DFT results

Calculations on randomly distributed H interstitials in WSi₂ [I4/mmm, #139] (3.2 per 100 lattice sites) with PBEsol yield an RMS atomic displacement from lattice sites of 0.04 Å, a largest principal strain against the perfect crystal at equal volume (in any cell, uncertain by up to 2 points) of 0.2 %, a mean coordination number (CN) of an interstitial with Si atoms of 2 and a mean coordination number (CN) of an interstitial with W atoms of 2.

With PBEsol, we obtain for randomly distributed Li vacancies in LiAl [Fd3̄m, #227] (6.2 per 100 lattice sites, or 12% of the Li sites) an RMS atomic displacement from lattice sites of 0.11 Å and a largest principal strain against the perfect crystal at equal volume (in any cell, uncertain by up to 2 points) of 0.2 %.

With PBEsol, we obtain for anti-site disordering in Pd₂Al₃ [P3̄m1, #164] (long-range order parameter 0.00, where 1 is ordered and 0 random) (remark: the lattice partly rebuilt itself on relaxing; a cell changed shape, which a film might not allow; not fully relaxed) an RMS atomic displacement from lattice sites of 1.07 Å and a largest principal strain against the perfect crystal at equal volume (in any cell, uncertain by up to 2 points) of 6.4 %.

Calculations on anti-site disordering in AuAl₂ [Fm3̄m, #225] (long-range order parameter 0.74, where 1 is ordered and 0 random) with PBEsol yield an RMS atomic displacement from lattice sites of 0.14 Å and a largest principal strain against the perfect crystal at equal volume (in any cell, uncertain by up to 2 points) of 0.7 %.

Calculations on randomly distributed W vacancies in WC [P6̄m2, #187] (5.9 per 100 lattice sites, or 12% of the W sites) with PBEsol (remark: some light atoms bonded to each other) yield an RMS atomic displacement from lattice sites of 0.10 Å and a largest principal strain against the perfect crystal at equal volume (in any cell, uncertain by up to 2 points) of 1.2 %.

With PBEsol, we obtain for randomly distributed Rh vacancies in RhSi [Pnma, #62] (3.0 per 100 lattice sites, or 6% of the Rh sites) an RMS atomic displacement from lattice sites of 0.06 Å and a largest principal strain against the perfect crystal at equal volume (in any cell, uncertain by up to 2 points) of 1.5 %.

Calculations on randomly distributed Mo vacancies in Al₅Mo [R3̄c, #167] (6.2 per 100 lattice sites, or 38% of the Mo sites) with PBEsol yield an RMS atomic displacement from lattice sites of 0.07 Å and a largest principal strain against the perfect crystal at equal volume (in any cell, uncertain by up to 2 points) of 0.8 %.

Calculations on P randomly substituted for Ti in Ti [P6₃/mmc, #194] (12.0 per 100 lattice sites) with PBEsol (remark: the lattice partly rebuilt itself on relaxing; a cell changed shape, which a film might not allow) yield an RMS atomic displacement from lattice sites of 0.57 Å and a largest principal strain against the perfect crystal at equal volume (in any cell, uncertain by up to 2 points) of 6.6 %.

With PBEsol, we obtain for randomly placed interstitial C atoms in CuAl2 [I4/mcm] (6.2 per 100 lattice sites) an RMS atomic displacement from lattice sites of 0.17 Å, a largest principal strain against the perfect crystal at equal volume (in any cell, uncertain by up to 2 points) of 1.3 %, a mean coordination number (CN) of an interstitial with Al atoms of 4.5 and a mean coordination number (CN) of an interstitial with Cu atoms of 0.3.

With PBEsol, we obtain for randomly distributed Ir vacancies in IrAl [Pm3̄m, #221] (2.8 per 100 lattice sites, or 6% of the Ir sites) an RMS atomic displacement from lattice sites of 0.06 Å and a largest principal strain against the perfect crystal at equal volume (in any cell, uncertain by up to 2 points) of 0.2 %.

Calculations on anti-site disordering in TaSi₂ [P6₂22, #180] (long-range order parameter 0.76, where 1 is ordered and 0 random) with PBEsol yield an RMS atomic displacement from lattice sites of 0.23 Å and a largest principal strain against the perfect crystal at equal volume (in any cell, uncertain by up to 2 points) of 1.0 %.

With PBEsol, we obtain for randomly distributed H interstitials in TiSi₂ [Fddd, #70] (11.9 per 100 lattice sites) an RMS atomic displacement from lattice sites of 0.08 Å, a largest principal strain against the perfect crystal at equal volume (in any cell, uncertain by up to 2 points) of 0.5 %, a mean coordination number (CN) of an interstitial with Si atoms of 2 and a mean coordination number (CN) of an interstitial with Ti atoms of 2.

With PBEsol, we obtain for anti-site disordering in Al₂Sc [Fd3̄m, #227] (long-range order parameter 0.76, where 1 is ordered and 0 random) an RMS atomic displacement from lattice sites of 0.14 Å and a largest principal strain against the perfect crystal at equal volume (in any cell, uncertain by up to 2 points) of 0.4 %.

With PBEsol, we obtain for Mo randomly substituted for Ta in Ta₂N [P3̄m1, #164] (12.1 per 100 lattice sites, or 18% of the Ta sites) (remark: a cell changed shape, which a film might not allow) an RMS atomic displacement from lattice sites of 0.10 Å and a largest principal strain against the perfect crystal at equal volume (in any cell, uncertain by up to 2 points) of 13.2 %.

Calculations on randomly distributed Hf vacancies in HfSi₂ [Cmcm, #63] (5.9 per 100 lattice sites, or 18% of the Hf sites) with PBEsol yield an RMS atomic displacement from lattice sites of 0.16 Å and a largest principal strain against the perfect crystal at equal volume (in any cell, uncertain by up to 2 points) of 1.4 %.

With PBEsol, we obtain for H randomly substituted for C in TaC [Fm3̄m, #225] (2.9 per 100 lattice sites, or 6% of the C sites) an RMS atomic displacement from lattice sites of 0.03 Å and a largest principal strain against the perfect crystal at equal volume (in any cell, uncertain by up to 2 points) of 0.1 %.

With PBEsol, we obtain for randomly distributed Ni vacancies in Ni₂Al₃ [P3̄m1, #164] (12.0 per 100 lattice sites, or 30% of the Ni sites) an RMS atomic displacement from lattice sites of 0.10 Å and a largest principal strain against the perfect crystal at equal volume (in any cell, uncertain by up to 2 points) of 0.3 %.

With PBEsol, we obtain for randomly distributed N interstitials in Mo [Im3̄m, #229] (6.0 per 100 lattice sites) an RMS atomic displacement from lattice sites of 0.16 Å, a largest principal strain against the perfect crystal at equal volume (in any cell, uncertain by up to 2 points) of 0.7 % and a mean coordination number (CN) of an interstitial with Mo atoms of 6.

With PBEsol, we obtain for randomly placed H atoms on N sites in HfN [Fm-3m] (12.0 per 100 lattice sites, or 24% of the N sites) an RMS atomic displacement from lattice sites of 0.04 Å and a largest principal strain against the perfect crystal at equal volume (in any cell, uncertain by up to 2 points) of 0.2 %.

Calculations on randomly distributed N interstitials in MoSi₂ [I4/mmm, #139] (3.2 per 100 lattice sites) with PBEsol yield an RMS atomic displacement from lattice sites of 0.09 Å, a largest principal strain against the perfect crystal at equal volume (in any cell, uncertain by up to 2 points) of 0.6 %, a mean coordination number (CN) of an interstitial with Si atoms of 2.3 and a mean coordination number (CN) of an interstitial with Mo atoms of 2.

Calculations on randomly distributed O interstitials in Ta [Im3̄m, #229] (3.0 per 100 lattice sites) with PBEsol yield an RMS atomic displacement from lattice sites of 0.11 Å, a largest principal strain against the perfect crystal at equal volume (in any cell, uncertain by up to 2 points) of 0.5 % and a mean coordination number (CN) of an interstitial with Ta atoms of 6.

With PBEsol, we obtain for randomly distributed Al vacancies in CuAl [C2/m, #12] (3.0 per 100 lattice sites, or 6% of the Al sites) an RMS atomic displacement from lattice sites of 0.07 Å and a largest principal strain against the perfect crystal at equal volume (in any cell, uncertain by up to 2 points) of 1.1 %.

With PBEsol, we obtain for randomly distributed Ni vacancies in NiAl [Pm3̄m, #221] (6.1 per 100 lattice sites, or 12% of the Ni sites) an RMS atomic displacement from lattice sites of 0.06 Å and a largest principal strain against the perfect crystal at equal volume (in any cell, uncertain by up to 2 points) of 0.4 %.

With PBEsol, we obtain for randomly placed Si atoms on Cu sites in Cu [Fm-3m] (12.0 per 100 lattice sites) an RMS atomic displacement from lattice sites of 0.05 Å and a largest principal strain against the perfect crystal at equal volume (in any cell, uncertain by up to 2 points) of 0.4 %.

With PBEsol, we obtain for randomly distributed O interstitials in IrSi [Pnma, #62] (12.0 per 100 lattice sites) (remark: part may come from the host's own distortion; a cell changed shape, which a film might not allow) an RMS atomic displacement from lattice sites of 0.30 Å, a largest principal strain against the perfect crystal at equal volume (in any cell, uncertain by up to 2 points) of 3.8 %, a mean coordination number (CN) of an interstitial with Si atoms of 1.4 and a mean coordination number (CN) of an interstitial with Ir atoms of 2.9.

Calculations on anti-site disordering in RhAl [Pm3̄m, #221] (long-range order parameter 0.00, where 1 is ordered and 0 random) with PBEsol (remark: the lattice partly rebuilt itself on relaxing; a cell changed shape, which a film might not allow; not fully relaxed) yield an RMS atomic displacement from lattice sites of 0.82 Å and a largest principal strain against the perfect crystal at equal volume (in any cell, uncertain by up to 2 points) of 14.9 %.

With PBEsol, we obtain for antisite disorder in RuAl [Pm-3m] (long-range order parameter 0.75, where 1 is ordered and 0 random) an RMS atomic displacement from lattice sites of 0.13 Å and a largest principal strain against the perfect crystal at equal volume (in any cell, uncertain by up to 2 points) of 0.4 %.

With PBEsol, we obtain for Si randomly substituted for Ti in TiSi [Pnma, #62] (3.1 per 100 lattice sites, or 6% of the Ti sites) an RMS atomic displacement from lattice sites of 0.12 Å and a largest principal strain against the perfect crystal at equal volume (in any cell, uncertain by up to 2 points) of 0.9 %.

Calculations on randomly distributed W vacancies in W₂N [I4₁/amd, #141] (3.1 per 100 lattice sites, or 5% of the W sites) with PBEsol yield an RMS atomic displacement from lattice sites of 0.08 Å and a largest principal strain against the perfect crystal at equal volume (in any cell, uncertain by up to 2 points) of 1.1 %.

With PBEsol, we obtain for Si randomly substituted for Ir in Ir [Fm3̄m, #225] (5.8 per 100 lattice sites) an RMS atomic displacement from lattice sites of 0.05 Å and a largest principal strain against the perfect crystal at equal volume (in any cell, uncertain by up to 2 points) of 0.2 %.

Calculations on randomly distributed Al vacancies in Al₃Nb [I4/mmm, #139] (D022 structure, 6.2 per 100 lattice sites, or 8% of the Al sites) with PBEsol yield an RMS atomic displacement from lattice sites of 0.12 Å and a largest principal strain against the perfect crystal at equal volume (in any cell, uncertain by up to 2 points) of 1.8 %.

Calculations on Lu randomly substituted for Al in Al₃Lu [Pm3̄m, #221] (5.8 per 100 lattice sites, or 8% of the Al sites) with PBEsol yield an RMS atomic displacement from lattice sites of 0.16 Å and a largest principal strain against the perfect crystal at equal volume (in any cell, uncertain by up to 2 points) of 0.4 %.